With r2SCAN meta-GGA, we obtain for orthorhombic CsBrF4 [Immm] a computed bandgap energy of 3.86 eV.